Simulation summary

InGaZnO$_4$ (amorphous, bare surface), surface Ga atom (bonded to 3 O, and to C of the adsorbate; 1.8 Å below the adsorbate-free surface's top heavy atom) beside intact adsorbed C2H4, adsorbed at an areal density of 0.86/nm² by HSE06 ΔSCF on r2SCAN+rVV10 geometries (remark: its lab check passed, but had no case like this; one small patch, and a learned potential made the glass; a bond of the surface opens) -> XPS chemical shift of Ga 2p3/2 from the substrate component -0.39 eV